Calculated properties

- PbClF [P-62m]: r²SCAN+rVV10 energy of formation -2.00 eV/atom; vs lab value: PbClF (P4/nmm): formation enthalpy = -534.7 kJ/mol, or -1.847 eV/atom (298 K)
- RbPb₄CuTe₅ [I4̄, #82]: r²SCAN volume 34.5 Å³/atom
- TeSe₅ [C2, #5]: r²SCAN density-of-states mass of the electrons 0.20 mₑ, electron mass in the lightest direction 0.10 mₑ, electron mass in the heaviest direction 0.18 mₑ, electrons' distance to the next band at their edge 1.59 eV, density-of-states mass of the holes 1.46 mₑ, hole mass in the lightest direction 0.20 mₑ
- BaSiN2 [Cmce]: LDA (remark: without LO-TO splitting) top optical phonon 1083 cm-1
- demicheleite-(I) (BiSI) [Pnma]: r²SCAN+rVV10 static permittivity 38.7
- RbK₃BH₄ [P4̄m2, #115]: GGA-PBEsol phonon-limited resistivity at 300 K along the best direction 14.51 μΩ cm, ratio of the highest to the lowest resistivity by direction 164.68, phonon-limited resistivity at 77 K by Ziman's formula 5.07 μΩ cm, rise of the phonon-limited resistivity with temperature at 300 K 0.339 % per K, Drude lifetime of the electrons at 300 K 34.4 fs, plasma energy in PBEsol 2.56 eV
- CaLu₂H₄O₂ [Imm2, #44]: r²SCAN net moment 0.00 μB/atom
- Hg₃Sb₂Se₆ [I4̄3m, #217]: r²SCAN+rVV10 density 6.26 g/cm³, energy above competing phases 27 meV/atom, cohesive energy 2.43 eV/atom
- TlTe [I4/mcm], element: Te: r²SCAN, with a core hole mean Te 3d5/2 binding energy with a core hole 571.92 eV, range of the Te 3d5/2 binding energies over the sites 1.05 eV
- Pb₆Sn(CO₃)₇ [P6₃, #173]: r²SCAN energy of formation -1.45 eV/atom
- LiNbNiZn [F4̄3m, #216]: GGA-PBE density 7.04 g/cm³, energy above competing phases 86 meV/atom, cohesive energy 3.76 eV/atom
- YSbTe₄ [P4/nmm, #129], wavelength: 850, thickness: 10: r²SCAN, from the optical spectrum plasma energy of the free electrons 7.13 eV